Task: estimate the phonons at Γ and the response to a field (r2SCAN+rVV10) result for P2 S6 Sb1 Tl1 in P21.
Answer: total (electronic + ionic) dielectric constant passed to AMSET 17.1 and ħω_po 18 meV

Q: What does phonons at Γ and the response to a field (r2SCAN+rVV10) give for Ce3 Pt3 Sb4 in I-43d?
A: The total (electronic + ionic) dielectric constant passed to AMSET is 48.7 and the ħω_po is 14 meV.

Q: What does phonons at Γ and the response to a field (r2SCAN) give for Hf2 N4 Zr1 in C2/m (temperature: 600, bands: hse06, carriers: electrons, doping: 19)?
A: The total (electronic + ionic) dielectric constant passed to AMSET is 46.0 and the ħω_po is 76 meV.

Q: What does phonons at Γ and the response to a field (r2SCAN) give for Ge1 O16 Si7 in Immm?
A: The total (electronic + ionic) dielectric constant passed to AMSET is 11.0 and the ħω_po is 114 meV.

Q: What does phonons at Γ and the response to a field (r2SCAN+rVV10) give for Pb2TeSe in R-3m?
A: The total (electronic + ionic) dielectric constant passed to AMSET is 243.9 and the ħω_po is 17 meV.

Task: estimate the phonons at Γ and the response to a field (r2SCAN+rVV10) result for Se4 Si1 Zn2 in I-42m.
Answer: total (electronic + ionic) dielectric constant passed to AMSET 8.9 and ħω_po 28 meV

Task: estimate the phonons at Γ and the response to a field (r2SCAN) result for B1 Cu1 S1 Se1 in Cc.
Answer: total (electronic + ionic) dielectric constant passed to AMSET 9.6 and ħω_po 53 meV

Task: estimate the phonons at Γ and the response to a field (r2SCAN+rVV10) result for S1 Se3 Zn4 in P-43m (temperature: 600, bands: hse06, carriers: holes, doping: 19).
Answer: total (electronic + ionic) dielectric constant passed to AMSET 9.1 and ħω_po 34 meV

Task: estimate the phonons at Γ and the response to a field (r2SCAN+rVV10) result for Bi4 Rb1 Se7 in C2/m.
Answer: total (electronic + ionic) dielectric constant passed to AMSET 38.1 and ħω_po 18 meV

Task: estimate the phonons at Γ and the response to a field (r2SCAN+rVV10) result for Ag1 Ga1 S1 Se1 in Cc.
Answer: total (electronic + ionic) dielectric constant passed to AMSET 9.8 and ħω_po 28 meV

Q: What does phonons at Γ and the response to a field (r2SCAN+rVV10) give for O6 Sc1 Y3 in R-3?
A: The total (electronic + ionic) dielectric constant passed to AMSET is 12.8 and the ħω_po is 77 meV.

Q: What does phonons at Γ and the response to a field (r2SCAN) give for MgGeAs2 in I-42d?
A: The total (electronic + ionic) dielectric constant passed to AMSET is 12.1 and the ħω_po is 37 meV.

Q: What does phonons at Γ and the response to a field (r2SCAN) give for Be1 Cd1 Te2 in I-42d?
A: The total (electronic + ionic) dielectric constant passed to AMSET is 10.1 and the ħω_po is 23 meV.

Q: What does phonons at Γ and the response to a field (r2SCAN+rVV10) give for Ge1 Na2 S3 in P21/c?
A: The total (electronic + ionic) dielectric constant passed to AMSET is 8.2 and the ħω_po is 25 meV.

Task: estimate the phonons at Γ and the response to a field (r2SCAN) result for Na2 O4 Si1 Zn1 in Pc (temperature: 600, bands: hse06, carriers: electrons, doping: 19).
Answer: total (electronic + ionic) dielectric constant passed to AMSET 5.8 and ħω_po 61 meV

Task: estimate the phonons at Γ and the response to a field (r2SCAN) result for Cu2CdGeSe3S in Cm.
Answer: total (electronic + ionic) dielectric constant passed to AMSET 13.6 and ħω_po 24 meV

Q: What does phonons at Γ and the response to a field (r2SCAN+rVV10) give for PbSb2Te4 in R-3m?
A: The total (electronic + ionic) dielectric constant passed to AMSET is 156.2 and the ħω_po is 17 meV.

Q: What does phonons at Γ and the response to a field (r2SCAN+rVV10) give for Cd2TeSe in P-4m2 (temperature: 300, bands: hse06, carriers: electrons, doping: 19)?
A: The total (electronic + ionic) dielectric constant passed to AMSET is 10.4 and the ħω_po is 23 meV.

Q: What does phonons at Γ and the response to a field (r2SCAN+rVV10) give for La1 O6 Rh1 Te1 in P-31c (temperature: 600, carriers: electrons, doping: 19)?
A: The total (electronic + ionic) dielectric constant passed to AMSET is 13.4 and the ħω_po is 45 meV.

Q: What does phonons at Γ and the response to a field (r2SCAN+rVV10) give for Ag2 Ge1 Mg1 S4 in I-4?
A: The total (electronic + ionic) dielectric constant passed to AMSET is 8.1 and the ħω_po is 35 meV.

Task: estimate the phonons at Γ and the response to a field (r2SCAN+rVV10) result for Ag1 In1 Se1 Te1 in I212121 (temperature: 300, bands: hse06, carriers: electrons, doping: 19).
Answer: total (electronic + ionic) dielectric constant passed to AMSET 11.9 and ħω_po 21 meV

Task: estimate the phonons at Γ and the response to a field (r2SCAN+rVV10) result for Na1 Rb1 Te1 in P4/nmm.
Answer: total (electronic + ionic) dielectric constant passed to AMSET 7.3 and ħω_po 16 meV

Task: estimate the phonons at Γ and the response to a field (r2SCAN) result for Mg8ZnN6 in P63/mcm.
Answer: total (electronic + ionic) dielectric constant passed to AMSET 13.6 and ħω_po 64 meV

Task: estimate the phonons at Γ and the response to a field (r2SCAN+rVV10) result for Ga4GeSb2Te in I-4 (temperature: 900, bands: hse06, carriers: electrons, doping: 19).
Answer: total (electronic + ionic) dielectric constant passed to AMSET 16.2 and ħω_po 25 meV

Q: What does phonons at Γ and the response to a field (r2SCAN) give for Ag2Al2TeS3 in C2?
A: The total (electronic + ionic) dielectric constant passed to AMSET is 8.4 and the ħω_po is 35 meV.

Q: What does phonons at Γ and the response to a field (r2SCAN) give for Ru1 Se1 Te1 in P213?
A: The total (electronic + ionic) dielectric constant passed to AMSET is 21.9 and the ħω_po is 32 meV.

Q: What does phonons at Γ and the response to a field (r2SCAN) give for As3 Sb1 Si2 Zn2 in C2?
A: The total (electronic + ionic) dielectric constant passed to AMSET is 13.6 and the ħω_po is 32 meV.

Q: What does phonons at Γ and the response to a field (r2SCAN+rVV10) give for Hg1 Mg2 Te3 in Imm2 (temperature: 600, bands: hse06, carriers: holes, doping: 19)?
A: The total (electronic + ionic) dielectric constant passed to AMSET is 10.6 and the ħω_po is 16 meV.

Q: What does phonons at Γ and the response to a field (r2SCAN) give for wurtz-stannite AgCd2GaS4?
A: The total (electronic + ionic) dielectric constant passed to AMSET is 9.0 and the ħω_po is 35 meV.

Task: estimate the phonons at Γ and the response to a field (r2SCAN+rVV10) result for Pb4 S4 Sn1 Te1 in R3m.
Answer: total (electronic + ionic) dielectric constant passed to AMSET 452.7 and ħω_po 24 meV

Task: estimate the phonons at Γ and the response to a field (r2SCAN+rVV10) result for BaIn4Se7 in Pmn21.
Answer: total (electronic + ionic) dielectric constant passed to AMSET 15.1 and ħω_po 13 meV

Q: What does phonons at Γ and the response to a field (r2SCAN) give for Ag2 Ca1 S4 Sn1 in P-42m?
A: The total (electronic + ionic) dielectric constant passed to AMSET is 8.5 and the ħω_po is 34 meV.